DFT results

Li2AcAlTe3S (space group Cm) by r2SCAN -> enthalpy of formation -1.4 eV atom⁻¹
MgCuAl (space group Imma, no. 74), external pressure of 10 GPa by r2SCAN -> atomic volume 14 Å^3/atom
Mg2Ru3In (space group Cmmm, no. 65) by PBEsol -> atomic volume 15 Å^3/atom
Ga2PN (space group Cm, no. 8) by r2SCAN -> longitudinal wave speed c_L in a polycrystal 6.583 km/s, shear sound speed (polycrystalline) 3.791 km/s, Θ_D (elastic) 502.7 K
AuLi (space group Pmma, no. 51) by r2SCAN -> calculated E_gap 0.0 eV
ordered Ba0.5Sr0.5Ga2O4 (space group P-31m, no. 162), at the lattice parameters of BaSrAl4O8 by HSE06+BSE -> refractive index n at 589 nm with electron-hole interaction 1.921
NbVMo2 (space group P4/mmm) by r2SCAN (remark: without LO-TO splitting) -> highest-frequency Γ mode without LO–TO splitting 281 1/cm
ordered TiAgIn0.5Ga0.5 (space group P-6m2, no. 187) by HSE06 -> density of states N(E) averaged over approximately E_F ± 0.2 eV 0.522 states/eV per atom
Zr2Ta2Rh (space group I4/mmm, no. 139) by r2SCAN -> enthalpy of formation -0.3 eV atom⁻¹
ordered CdS0.2Se0.2Te0.6 (space group R3m, no. 160) by SCAN+rVV10 -> atomic volume 31 Å^3/atom
ordered Sr2.5Ca0.5Ag2In (space group C2/m, no. 12) by r2SCAN -> atomic volume 30 Å^3/atom
RbCdSbBr3Cl3 (space group P1, no. 1) by optB88-vdW (remark: doubtful: it includes the strain energy of another functional's geometry) -> enthalpy of formation -1.3 eV atom⁻¹